formula & system & functional & remark & mean distance from Si to 4 Ga neighbours (for the defect's Si, 64-site cell, one k-point) [Å] \\
\hline
gallium arsenide (GaAs) & Ga–Si complex (Ga$_{As}$–Si$_{As}$), Cs geometry, charge q = -1 & PBEsol at r²SCAN's lattice & the structure may be metastable in r2SCAN & 2.411 \\